Simulation summary

PBEsol gives Y-doped Σ5 (001) twist grain boundary in bcc Mo (one solute atom per 0.99 nm²) (remark: only its sign in r2SCAN was checked against measurements) a Rice-Wang change in work of separation per solute atom, solute at its most stable site on either fracture surface (negative if embrittling) of -2.38 eV.
RPBE gives Y at the Σ3 (111)[1-10] symmetric tilt grain boundary in fcc Cu (one solute atom per 0.66 nm²) (remark: only its sign in r2SCAN was checked against measurements) a Rice-Wang change in work of separation per solute atom, solute at its most stable site on either fracture surface (negative if embrittling) of -1.23 eV.